According to HISS, one F atom replacing one O atom in amorphous In-Ga-Zn oxide (In:Ga:Zn atomic ratio 1:1:2) (on a host O site, original nearest neighbours Ga (1.79 Å), Ga (1.85 Å) and Zn (1.94 Å)) (remark: a learned potential made the glass; not checked against measurements; one site in one model; it settled at another place or with other bonds) has a Fermi level, counted upwards from the conduction band minimum, at which the ion takes two electrons and parts into a neutral O vacancy and a distant ion (charge +1) of 0.02 eV.
According to r²SCAN, a Hf dopant on a Mg site (Hf_Mg) in cubic MgZn3Se4 [P-43m, cubic] (alloy with ordered site occupancies) has a QTAIM charge of the Hf atom with the defect in the +2 charge state of 2.07 e.
According to r2SCAN+rVV10, an orthorhombic (Pca2_1) HfO2(001) ferroelectric capacitor with Mo(110) electrodes at zero bias (8 cation planes thick, bcc Mo strained to fit the film, abrupt single-domain model, polarization counted from cubic fluorite, with 1/2 O added and 1/2 H added for each outermost cation at its top interface, polarized toward the top interface) (remark: not checked against measurements; includes any change in the interface's reconstruction) has an interface hydroxylation energy per OH relative to the stoichiometric interface, from O2 and H2 at 0 K, uncorrected of -4.80 eV per OH added.
According to LAK on r2SCAN geometries, an H on metal at an O vacancy holding one H (charge -1; with two electrons trapped on metals) in amorphous In-Ga-Zn oxide (In:Ga:Zn = 1:3:2) (remark: such values missed their lab check, which had only other elements; a learned potential made the glass; some sites may ionize in a larger cell; some sites aren't minima in HSE06; some sites include a lasting rearrangement of the glass; most sites are probably less stable than at charge +1) has a ²H NQCC magnitude abs(C_Q), averaged over the 3 sites where it is bonded to 1 In and 1 Ga of 0.064 MHz and a ²H NQCC magnitude abs(C_Q), averaged over the 3 sites where it is bonded to 1 In and 1 Zn of 0.050 MHz.
According to ωB97M-V with measured sublimation enthalpies, the reaction Ni(tmeda)Cl2(g) + 1/3 (CH3)2NNH2(g) → Ni(s) + tmeda(g) + 2/3 HCN(g) + 2 HCl(g) (tmeda: tetramethylethylenediamine) (remark: this method missed its lab check) has an enthalpy of reaction at 298 K of 1.89 eV.
At the ωB97M-V//ωB97X-D3(BJ) level, the gas-phase oxidative addition Rh(Me-amd)(CO)2 + Cl2 → Rh(Me-amd)Cl2(CO)2 (Me-amd: N,N'-dimethylacetamidinate) (remark: spin-contaminated) shows a ratio of the Eckart tunneling-corrected to the uncorrected rate constant for the highest TS at 100 °C of 1, a ratio of the Eckart tunneling-corrected to the uncorrected rate constant for the highest TS at 200 °C of 1, a ratio of the Eckart tunneling-corrected to the uncorrected rate constant for the highest TS at 300 °C of 1 and a ratio of the Eckart tunneling-corrected to the uncorrected rate constant for the highest TS at 400 °C of 1.
At the r2SCAN+rVV10 level, the band of the O-H stretch of hydrogen-bonded OH bonded to Si (the lower in wavenumber of 2 such; one mode per cell) at the reacting site before the step O-H* + SiMe3(OEt) → O-SiMe2(OEt)* + CH4 on a-SiO2 (4.1 OH/nm²) (1.5 nm² surface cell) (remark: such values missed their lab check in r2SCAN+rVV10; one small patch, and a learned potential made the glass; rough for a hydrogen-bonded group) shows a fundamental frequency in the Morse oscillator model of 3197 cm^-1.
According to RPBE//r2SCAN+rVV10, initially bare HfN(100), after adsorbing 19.6 F per nm² (0.81 nm² cell) (remark: a rebuilt layer, which a real surface needn't reach; the slab may be too thin) has an E_vac − E_F of 6.88 eV and a work function change upon surface modification of 4.66 eV.
At the r2SCAN ΔSCF level, an O atom (bonded to 3 Zr at 2.00 to 2.25 Å; 1.9 Å from the defect's centre; 5.3 Å into the amorphous ZrO2 from the electrode's outer plane) at an O vacancy (4.1 Å into the amorphous ZrO2 from the electrode's outer plane) in a stack of a-ZrO2 between two TiN(001) contacts (5.2 extra O/nm²) (remark: atoms' shifts narrowly missed their lab check; one small model of the interface; includes a wider rearrangement of the stack; atoms move off their sites; a lower structure may be missing) shows an O 1s core-level shift relative to the same atom in the defect-free structure of 0.41 eV.
At the r2SCAN molecular dynamics level, a recoiling As atom in InGaAs2 (CuAu-ordered zinc blende structure, bonded to 2 Ga and 2 In, 144-atom cell at 0 K, kicked along [1 -0.03 0.14], 47° from pointing at a bonded neighbour, on a line that passes 1.8 Å from the Ga atom 4.5 Å ahead, one trajectory after a recoil of 11.9 eV) shows a PKA displacement at t = 61.21 fs of 2.48 Å, a PKA displacement at t = 93.88 fs of 3.23 Å, a PKA displacement at t = 138.45 fs of 3.61 Å, a PKA displacement at t = 205.95 fs of 4.09 Å, a PKA displacement at t = 303.45 fs of 4.26 Å and a PKA displacement at t = 453.45 fs of 3.43 Å.
According to r²SCAN, Ar-doped Σ7 (21-30)[0001] symmetric tilt grain boundary of hcp Ru (area per solute atom of 0.61 nm²) (remark: only its sign was checked against measurements; the host has moments that may be an artifact) has a Δ(2γ_int) per solute atom in the Rice-Wang model, solute in the as-cleaved position (negative = embrittling) of -4.81 eV and a ΔW_sep (solute at its as-cleaved surface site) of -1.26 J/m2.
At the r2SCAN+rVV10 level, the etch step *Ti + *OH + HF(g) → *Ti-F + H2O(g) (HF turning OH into H2O, with its F going to Ti) on hydroxylated tetragonal SrTiO3(001), SrO-terminated, with 3.3 OH bridging two Sr and 3.3 lattice OH per nm² (1.21 nm² supercell) (remark: the surface is metastable, as it has a lower form) shows a zero-point vibrational energy correction to the overall reaction energy, separated reactants to separated products of 0.01 eV.
At the HISS level, a Sn dopant on an Y site (Sn_Y) in C-type Y2O3 (Y site in a shell of 6 O, mean radius 2.28 Å, charge states -2 and -3 with net moments of 1 μB and 0 μB respectively) (remark: one charge is never the lowest (negative U)) shows a mass-weighted lattice relaxation ΔQ between the -2 and -3 charge states of 2.19 amu^½ Å and a peak atomic displacement for the -2/-3 charge-state pair of 0.18 Å.
At the HSE06 ΔSCF on r2SCAN geometries level, an Y–Si defect pair (Y_Al–Si_Al) in wurtzite AlN [P6_3mc, hexagonal] (charge -1, atom: Y with 5 N at 2.16 to 2.94 Å and 1 Si at 2.72 Å, part of the defect) (remark: such values missed their lab check, which had only other elements) shows an Y 3d core-level binding energy shift relative to substitutional Y on the Al site in charge state 0 of -1.31 eV.
According to PBE0-D3(BJ)//ωB97X-D3(BJ), the gas-phase silylation reaction HfF4 + Si2Cl6 → Hf(SiCl3)F3 + SiCl3F (remark: not checked against measurements; an atom bridges the metal and another atom in the product) has a ΔH of reaction at 298 K of 80.8 kJ mol⁻¹.
At the HSE06 level, the H interstitial (H_i) in zincblende ZnS (total magnetization (μB): 0 for q = +1, 1 for q = 0) (remark: a lower electronic state was found; one charge is never the lowest (negative U); one vibration describes it poorly; such values missed their lab check) shows a S_HR in charge state +1, from the geometry of charge state 0 of 120, an effective vibrational quantum ħΩ at charge +1 along the generalized coordinate Q between charge states +1 and 0 of 27 meV and an effective vibrational quantum ħΩ at charge 0 along the generalized coordinate Q between charge states +1 and 0 of 27 meV.
According to rev-vdW-DF2, the reaction Hf(MeCp)(CH3)* → Hf(CH3)* + (MeCp)* on Si-terminated HfSi(210) (axes b < c < a) (remark: this method missed its lab check) has an activation barrier relative to the adsorbed reactant of 2.22 eV.
At the transition-state theory on RPBE//r2SCAN+rVV10 level, the reaction Cl(g) + H* → HCl(g) (abstraction by a radical) at a surface Si atom on H-Si(111) surface (cell area 1.15 nm²) (remark: r2SCAN+rVV10 missed its lab check on barriers; a lower path may exist; a state is metallic, and so sensitive to the k-mesh; other bonds change too; the surface has already gained unpaired spins) shows a log10 of the rate constant (s⁻¹) for reaction from the adsorbed state at 400 °C of 9.6, a log10 of the rate constant (s⁻¹) for reaction from the adsorbed state at 600 °C of 10.5, a log10 of the rate constant (s⁻¹) for reaction from the adsorbed state at 800 °C of 11.1 and a log10 of the rate constant (s⁻¹) for reaction from the adsorbed state at 1000 °C of 11.6.
According to G0W0@ωB97X-D3(BJ)//ωB97X-D3(BJ), gaseous In(NMe2)3 (name: tris(dimethylamido)indium) has a binding energy of occupied level 1 counted down from the HOMO, degenerate levels counted once of 7.7 eV.
According to HSE06 ΔSCF on r2SCAN geometries, an O atom (neighbours Zn at 1.98 Å (which has 4 O), Zn at 1.98 Å (4 O), Zn at 2.01 Å (4 O), Zn at 2.03 Å (4 O); 2.69 Å from the defect) at an O vacancy (charge +2; the missing O was bonded to 1 Ga and 2 Zn; nearest metals Zn at 1.9 Å, Ga at 2.4 Å, Zn at 2.4 Å, Ga at 2.7 Å and Zn at 2.8 Å) in amorphous gallium zinc oxide with an atomic Ga:Zn ratio of 1:1 (remark: not checked against measurements; a learned potential made the glass; without the cell's charged background, about 0.2 eV higher per unit of positive charge) has an O 1s chemical shift in binding energy, referenced to the average of all O sites in the defect-free film of -0.21 eV.
According to r2SCAN+rVV10//rev-vdW-DF2, the reaction Ti(CH3)Cl3* → Ti(CH3)Cl2* + Cl* on Al-terminated Al3Ti(110) precovered with 3.6 CH3CH(CH2)CH3 per nm² (supercell area of 1.4 nm²) (remark: the same calculation in rev-vdW-DF2 missed its lab check on clean surfaces' barriers; the barrier may be too high, as the path starts above the reactants' lowest state; DFT didn't follow the whole path) has an activation barrier relative to the adsorbed reactant of 1.01 eV and a saddle-point energy with respect to the gaseous reactant of 0.46 eV.
At the harmonic transition-state theory on r2SCAN+rVV10//rev-vdW-DF2 level, the dissociation of adsorbed SiH2 into adsorbed SiH and H on the Co/Si-terminated CoSi2(110) surface (remark: the same calculation in rev-vdW-DF2 missed its lab check on barriers; the saddle has no imaginary mode on a rigid slab) shows a log10 k_f(200 °C) in s⁻¹ of 13.0, a log10 k_f(300 °C) in s⁻¹ of 13.1, a log10 k_f(400 °C) in s⁻¹ of 13.1 and a log10 of the backward rate constant in site⁻¹ s⁻¹ at 300 °C and unit coverages of 8.3.
According to HSE06 ΔSCF on r2SCAN geometries, an O atom (neighbours Ga at 1.86 Å (which has 4 O), Zn at 1.96 Å (4 O), Zn at 2.04 Å (4 O), Zn at 2.05 Å (2 O); 2.43 Å from the defect) at an O vacancy with one H 2.6 Å away (charge -1; as H on metal; the missing O was bonded to 1 Ga and 2 Zn; the metals nearest to the vacant site are Zn at 1.4 Å, Zn at 1.5 Å, Zn at 1.8 Å, Ga at 2.5 Å and Zn at 2.9 Å) in amorphous Ga-Zn oxide (Ga:Zn = 1:5) (remark: not checked against measurements; a learned potential made the glass; it may ionize in a larger cell; metals trap two of the electrons, and in HSE06 such forms are almost never as stable as charge +1; without the cell's charged background, about 0.2 eV higher per unit of positive charge) has an O 1s chemical shift in binding energy, referenced to the average of all O sites in the defect-free film of 0.96 eV.
At the r2SCAN + T-matrix level, an Er dopant on a Ga site (Er_Ga) in zincblende GaAs (neutral charge state) (remark: not checked against measurements) shows a lowest resonance frequency of phonon scattering from scattering phase shifts, sharp and broad resonances alike of 1.4 THz.